Calculated properties

Calculations on the (100) surface plane of TaTiSi$_{2}$ in Immm, No. 71 (t$_{film}$ = 7.1 Å) with PET-OMat-S (machine-learned potential) yield a surface energy γ of 1.8 J/m2.
Calculations on ZrSiGe$_{2}$O$_{8}$ in P2/m, No. 10 with DFT (LDA) (remark: doubtful: it includes the strain energy of another functional's geometry) yield a ΔE$_{mix}$ vs. P2/m ZrGe$_{3}$O$_{8}$ and P2/m ZrSi$_{3}$O$_{8}$ of 7.121 meV atom⁻¹.
Calculations on neutral $\mathrm{V_{O}}$ (next to 2 Hf and 1 Sn) in SnHfO$_{4}$ in I4$_{1}$md, No. 109 (24-site supercell, all Δμ = 0 relative to the elemental phases) with DFT-PBEsol yield a formation energy of 4.5 eV.
When bulk SnO (P4/nmm) is measured, the smallest direct gap is 2.5 eV. With HSE06@PBE, we obtain for a sheet of SnO in Pbcm (1 layer) a calculated direct band gap of 3.117 eV.
Calculations on Hg$_{2}$Pt$_{3}$PdTe$_{6}$ in P$\bar{3}$m1, No. 164 with DFT-PBEsol yield a N(E) within ~0.4 eV of E$_{F}$ of 0.282 states/eV per atom and a ΔE$_{mix}$ vs. P$\bar{3}$m1 Pt$_{2}$HgTe$_{3}$ and P$\bar{3}$m1 Pd$_{2}$HgTe$_{3}$ of 4.114 meV atom⁻¹.
Calculations on an ultrathin sheet of TaS$_{2}$ in R$\bar{3}$m, No. 166 (2-layer slab) with vdW-DF2 yield a N(E) within ~0.2 eV of E$_{F}$ of 0.654 states/eV per atom.
Experiment gives unstrained ZnSe (wurtzite, P63mc) a band gap of 2.8 eV. Calculations on hexagonal ZnSe (biaxially strained by +2% in the (0001) plane) with mBJ yield a calculated maximum gap around the Fermi energy of 2.623 eV and a calculated HOMO-LUMO gap of 2.623 eV.
Calculations on an ultrathin sheet of SnTiZrHfS$_{8}$ with DFT-PBEsol yield a m$_{e}$* of 0.39 mₑ.